Calculations on MgIn2 [I4_1/amd] with DFT (PBE) yield a heat of formation of -0.06 eV atom⁻¹.
With r2SCAN+rVV10, we obtain for TlGeIBr2 [Cm] a heat of formation of -0.61 eV atom⁻¹.